r²SCAN predicts that a (101)-oriented surface of Al2 Mg1 Te4 (space group No. 82) has a surface energy γ of 0.47 J m-2.

r²SCAN+rVV10 predicts that the (001) surface of ZnGaAlO4 (space group Imma) has a surface energy γ of 1.67 J m-2.

r²SCAN gives a (10-17)-oriented surface of Co2 Fe2 Ge1 (space group No. 166) a surface energy γ of 2.19 J m-2.

r²SCAN predicts that a (310)-oriented surface of Fe5 Mn3 (space group No. 65) has a surface energy γ of 2.25 J m-2.